Crystal  Symmetry  Method  Remark  Result
rhombohedral TiV2NiSi2  R-3m  SevenNet-l3i5 (machine-learned potential)  -  second-order elastic constant C11 101.5 GPa; second-order elastic constant C12 138.0 GPa; second-order elastic constant C13 110.7 GPa; second-order elastic constant C33 182.6 GPa; second-order elastic constant C44 79.31 GPa
rhombohedral Zn3Al3Ga2  R-3m  r²SCAN  doubtful  second-order elastic constant C11 68.40 GPa; second-order elastic constant C13 94.17 GPa; second-order elastic constant C33 101.8 GPa; second-order elastic constant C44 20.26 GPa
orthorhombic Nb2ZrCr  Cmmm  MACE-MPA-0 (machine-learned potential)  -  second-order elastic constant C11 257.8 GPa; second-order elastic constant C12 108.8 GPa; second-order elastic constant C13 137.2 GPa; second-order elastic constant C33 218.6 GPa; second-order elastic constant C44 -6.58 GPa
rhombohedral YAgAl4Ge2  R-3m  SevenNet-0 (machine-learned potential)  -  second-order elastic constant C11 95.19 GPa; second-order elastic constant C12 67.69 GPa; second-order elastic constant C13 70.27 GPa; second-order elastic constant C33 105.1 GPa; second-order elastic constant C44 0.99 GPa